layered hexagonal (held flat) GaN with Ca on 12.5% of the cation sites and Ti on 12.5% of the cation sites, stress-free, one quasi-random Ga36Ca6Ti6N48 cell
functional: DFT (LDA)
remark: not checked against measurements
unit-cell parameter a: 3.388 Å
unit-cell edge c: 4.572 Å

polar Pca2₁ phase of ZrO₂ with 6.25 cat.% Sc and compensating vacancies on 1.56% of O sites, (001) growth plane, -2% biaxial strain, disorder represented by a single quasi-random Zr₃₀Sc₂O₆₃ supercell
functional: r2SCAN+rVV10
remark: not checked against measurements
unit-cell parameter a: 5.155 Å
b lattice parameter: 4.959 Å
unit-cell edge c: 5.162 Å

half-Heusler MgCuBi
functional: DFT-PBEsol
a-axis lattice constant: 6.337 Å
measured: a = 6.26 Å

wurtzite AlN with Sc on 12.5% of the cation sites, stress-free, one quasi-random Al42Sc6N48 cell
functional: DFT-PBEsol
unit-cell parameter a: 3.168 Å
unit-cell edge c: 4.999 Å

rutile TiO2 with 1 N for O and 1 interstitial H in 16 formula units, lowest arrangement found, stress-free, space group Cm, the ideal rutile cell's axes a ≤ b
functional: DFT (LDA)
remark: not checked against measurements; the rutile cell can't hold a distortion that may lower it
cell parameter a: 4.521 Å
b-axis lattice constant: 4.600 Å
cell parameter along the c axis: 2.923 Å
formula unit volume V_fu: 30.40 Å^3
greatest deviation of any interaxial angle from 90°: 0.1 degrees

Y-doped layered hexagonal AlN (50% of cation sites, layers held flat), zero stress, one Al₂₄Y₂₄N₄₈ special quasirandom structure (SQS)
functional: DFT (LDA)
remark: not checked against measurements
unit-cell parameter a: 3.613 Å
unit-cell edge c: 4.613 Å

Ca-Si co-doped h-BN-like AlN (8.33% Ca, 8.33% Si of cation sites), constrained to be planar, epitaxially strained to the (0001) plane of the wurtzite phase at -3% biaxial strain, single Al₄₀Ca₄Si₄N₄₈ SQS
functional: r2SCAN+rVV10
remark: not checked against measurements
unit-cell parameter a: 3.047 Å
unit-cell edge c: 5.487 Å

polar orthorhombic (Pca21) ZrO2 with Gd on 12.5% of the cation sites and Nb on 12.5% of the cation sites, stress-free, one quasi-random Zr24Gd4Nb4O64 cell
functional: DFT-PBEsol
remark: not checked against measurements
unit-cell parameter a: 5.278 Å
b lattice parameter: 5.077 Å
unit-cell edge c: 5.100 Å

Gd-doped layered hexagonal GaN (16.7% of cation sites, layers held flat), epitaxially strained to the (0001) plane of the wurtzite phase at -2% biaxial strain, single Ga₄₀Gd₈N₄₈ SQS
functional: r2SCAN+rVV10
remark: not checked against measurements
unit-cell parameter a: 3.224 Å
unit-cell edge c: 5.765 Å

polar orthorhombic (Pca21) HfO2 with Se on 6.25% of the anion sites, stress-free, Hf32O60Se4 cell
functional: DFT-PBEsol
remark: not checked against measurements
unit-cell parameter a: 5.291 Å
b lattice parameter: 5.121 Å
unit-cell edge c: 5.104 Å

anatase polymorph of TiO₂ doped substitutionally with 1 Bi (for Ti) and interstitially with 1 H per 8 formula units, most stable of the configurations tested, unstressed, P1 space group, axes in the ideal anatase setting with a ≤ b
functional: r2SCAN+rVV10
remark: not checked against measurements
cell parameter a: 3.757 Å
b-axis lattice constant: 3.758 Å
cell parameter along the c axis: 10.346 Å
formula unit volume V_fu: 36.51 Å^3
greatest deviation of any interaxial angle from 90°: 1.1 degrees

calcium- and titanium-codoped wurtzite AlN, with 16.7% and 16.7% of cation sites occupied, respectively, zero stress, one Al₃₂Ca₈Ti₈N₄₈ special quasirandom structure (SQS)
functional: r2SCAN+rVV10
remark: not checked against measurements
unit-cell parameter a: 3.250 Å
unit-cell edge c: 5.098 Å

CaRu2As2 (space group I4/mmm)
functional: DFT (r2SCAN)
a-axis lattice constant: 4.179 Å
unit-cell edge length c: 10.365 Å

magnesium- and hafnium-codoped wurtzite AlN, with 8.33% and 8.33% of cation sites occupied, respectively, (0001) growth plane, +2% biaxial strain, disorder represented by a single quasi-random Al₄₀Mg₄Hf₄N₄₈ supercell
functional: DFT (r2SCAN)
remark: not checked against measurements
unit-cell parameter a: 3.238 Å
unit-cell edge c: 4.927 Å

strontium- and tin-codoped wurtzite GaN, with 25% and 25% of cation sites occupied, respectively, zero stress, one Ga₂₄Sr₁₂Sn₁₂N₄₈ special quasirandom structure (SQS)
functional: DFT (r2SCAN)
remark: not checked against measurements
unit-cell parameter a: 3.476 Å
unit-cell edge c: 5.522 Å

polar orthorhombic (Pca21) HfO2 with Y on 3.12% of the cation sites and F on 1.56% of the anion sites, stress-free, one quasi-random Hf31YO63F cell
functional: r2SCAN+rVV10
remark: not checked against measurements
unit-cell parameter a: 5.239 Å
b lattice parameter: 5.029 Å
unit-cell edge c: 5.057 Å

w-Al₀.₆₇Sc₀.₃₃N:Y with Y at 12.5% of cation sites, zero stress, one Al₂₆Sc₁₆Y₆N₄₈ special quasirandom structure (SQS)
functional: hybrid DFT (HSE06)
remark: not checked against measurements
unit-cell parameter a: 3.368 Å
unit-cell edge c: 5.003 Å

polar orthorhombic (Pca21) ZrO2 with Y on 6.25% of the cation sites and compensating vacancies on 1.56% of the O sites, (111) film at 0% biaxial strain, one quasi-random Zr30Y2O63 cell
functional: DFT (r2SCAN)
remark: not checked against measurements
unit-cell parameter a: 5.290 Å
b lattice parameter: 5.089 Å
unit-cell edge c: 5.132 Å

Ca-Zr co-doped h-BN-like GaN (8.33% Ca, 8.33% Zr of cation sites), constrained to be planar, zero stress, one Ga₄₀Ca₄Zr₄N₄₈ special quasirandom structure (SQS)
functional: DFT-PBEsol
remark: not checked against measurements
unit-cell parameter a: 3.407 Å
unit-cell edge c: 4.677 Å

layered hexagonal (held flat) Ga0.75Sc0.25N with Gd on 16.7% of the cation sites, stress-free, one quasi-random Ga28Sc12Gd8N48 cell
functional: r2SCAN+rVV10
remark: not checked against measurements
unit-cell parameter a: 3.536 Å
unit-cell edge c: 4.683 Å

perovskite SrZrO3, (110) film at +2% biaxial strain, space group Pnma, pseudocubic axes a ≤ b
functional: DFT (LDA)
remark: not checked against measurements
cell parameter a: 4.057 Å
b-axis lattice constant: 4.057 Å
cell parameter along the c axis: 4.136 Å
formula unit volume V_fu: 68.04 Å^3
average M–X–M angle between connected octahedra: 154.6 degrees
greatest deviation of any interaxial angle from 90°: 2.3 degrees

polar Pca2₁ phase of ZrO₂ with 3.12 cat.% Sr and compensating vacancies on 1.56% of O sites, zero stress, one Zr₃₁SrO₆₃ special quasirandom structure (SQS)
functional: DFT-PBEsol
remark: not checked against measurements
unit-cell parameter a: 5.267 Å
b lattice parameter: 5.056 Å
unit-cell edge c: 5.094 Å

Pca2₁ HfO₂ with Al on 3.12% and V on 3.12% of the cation sites, zero stress, one Hf₃₀AlVO₆₄ special quasirandom structure (SQS)
functional: r2SCAN+rVV10
remark: not checked against measurements
unit-cell parameter a: 5.246 Å
b lattice parameter: 4.997 Å
unit-cell edge c: 5.032 Å

rutile-structured TiO₂ with Ti-site co-substitution of 1 Al and 1 P per 16-f.u. supercell, lowest-energy arrangement identified, zero stress, space group P1, ideal rutile cell setting with a ≤ b
functional: DFT-PBEsol
remark: not checked against measurements; the rutile cell can't hold a distortion that may lower it
cell parameter a: 4.618 Å
b-axis lattice constant: 4.639 Å
cell parameter along the c axis: 2.920 Å
formula unit volume V_fu: 31.27 Å^3
greatest deviation of any interaxial angle from 90°: 0.7 degrees

polar orthorhombic (Pca21) ZrO₂ with N on 3.12% of the anion sites and compensating vacancies on 1.56% of the O sites, Zr₃₂O₆₁N₂ cell, film with (111) orientation at +2% equibiaxial strain
functional: r2SCAN+rVV10
remark: not checked against measurements
unit-cell parameter a: 5.311 Å
b lattice parameter: 5.110 Å
unit-cell edge c: 5.126 Å

w-AlN:Gd with Gd at 33.3% of cation sites, (0001) growth plane, +1% biaxial strain, disorder represented by a single quasi-random Al₃₂Gd₁₆N₄₈ supercell
functional: r2SCAN+rVV10
remark: not checked against measurements
unit-cell parameter a: 3.383 Å
unit-cell edge c: 5.184 Å

epsilon-ZrH2 (space group I4/mmm)
functional: DFT-PBEsol
a-axis lattice constant: 3.514 Å
unit-cell edge length c: 4.341 Å
measured: a = 3.52, c = 4.45 Å (tetragonal)

Be12 Nb1 (space group I4/mmm)
functional: DFT (r2SCAN)
a-axis lattice constant: 7.331 Å
unit-cell edge length c: 4.189 Å
measured: a = 7.376, c = 4.258 Å (ThMn12 type)

YPd2In (space group Fm-3m)
functional: RPBE
remark: the lattice has imaginary phonons at 295 K in one or more functionals
a-axis lattice constant: 6.872 Å

MgO:Be (rock salt, 1 Be_Mg in 16 f.u.), (001) epilayer, -1% equibiaxial strain, Cm symmetry, pseudocubic axes chosen so that a ≤ b
functional: DFT-PBEsol
remark: not checked against measurements
cell parameter a: 4.155 Å
b-axis lattice constant: 4.155 Å
cell parameter along the c axis: 4.224 Å
formula unit volume V_fu: 18.23 Å^3
greatest deviation of any interaxial angle from 90°: 0.2 degrees

SrTiO₃ (perovskite, 4 f.u.) with In-for-Ti substitution (×1) and interstitial H (×1), zero-stress geometry in P1, lowest-energy atomic arrangement found, axes chosen so that a_pc ≤ b_pc ≤ c_pc
functional: DFT (LDA)
remark: not checked against measurements
cell parameter a: 3.832 Å
b-axis lattice constant: 3.896 Å
cell parameter along the c axis: 4.049 Å
formula unit volume V_fu: 60.44 Å^3
average M–X–M angle between connected octahedra: 165.3 degrees
greatest deviation of any interaxial angle from 90°: 0.3 degrees

polar orthorhombic (Pca2_1) Hf₀.₅Zr₀.₅O₂, Gd on 12.5% of cation sites, Si on 6.25% of cation sites, compensating O vacancies on 3.12% of O sites, zero stress, one Hf₁₃Zr₁₃Gd₄Si₂O₆₂ special quasirandom structure (SQS)
functional: r2SCAN+rVV10
remark: not checked against measurements; a more distorted form of the stress-free polar phase is lower
unit-cell parameter a: 5.250 Å
b lattice parameter: 5.086 Å
unit-cell edge c: 5.112 Å